Simulation summary

Crystal, Space group, Case, Theory, Result
(101)-oriented Hf₄SiP surface, "P4/mcc, tetragonal", 10.1 Å film, DFT-r2SCAN, DOS within ~0.2 eV of E_F 0.527 states/eV per atom
InBi, P-6m2, "(11-20) surface, 8.6 Å film", DFT-HSE06, calculated band gap 0.00 eV